Calculations on a S-on-P substitution in In$_{4}$AsP$_{3}$ (Amm2, #38) (site 4d at 0 0.25 0.62, in the growth that favours it most) with r2SCAN+rVV10 with HSE06 band edges yield a formation energy with Fermi level in mid gap of -0.05 eV. With r2SCAN with HSE06 band edges, we obtain for a Zr-on-Sc substitution in Sr$_{3}$Sc$_{2}$O$_{6}$ (I4/mmm, #139) (in the growth that favours it most) (remark: further charges may be stable) a formation energy with Fermi level in mid gap of -1.34 eV. Calculations on a N-on-O substitution in hexagonal perovskite Ba$_{5}$Ta$_{4}$O$_{15}$ (site 3e at 0.5 0 0, in the growth that favours it most) with r2SCAN with HSE06 band edges yield a formation energy with Fermi level in mid gap of 1.41 eV. With r2SCAN with HSE06 band edges, we obtain for a F-on-O substitution in BaBi$_{2}$B$_{4}$O$_{10}$ (P2$_{1}$/c, #14) (site 4e at 0.44 0.12 0.41, in the growth that favours it most) a formation energy with Fermi level in mid gap of 0.46 eV. With r2SCAN with HSE06 band edges, we obtain for a Li-on-Zn substitution in Sr$_{2}$Zn$_{2}$O$_{2}$SeS (P3m1, #156) (site 1c at 2/3 1/3 0.26, in the growth that favours it most) (remark: further charges may be stable) a formation energy with Fermi level in mid gap of 0.28 eV. Calculations on Ca vacancy in Ca2Ge3O8 (C2/m) (in the growth that favours it most) with r2SCAN with HSE06 band edges yield a formation energy with Fermi level in mid gap of 2.80 eV. With r2SCAN with HSE06 band edges, we obtain for Zr on Y's site in zircon-type YAsO4 (I41/amd) (in the growth that favours it most) a formation energy with Fermi level in mid gap of 0.09 eV. With r2SCAN with HSE06 band edges, we obtain for a Ca vacancy defect in Ca$_{3}$Ga$_{2}$N$_{4}$ (C2/c, #15) (site 4e at 0 0.1 0.25, in the growth that favours it most) a formation energy with Fermi level in mid gap of 1.52 eV.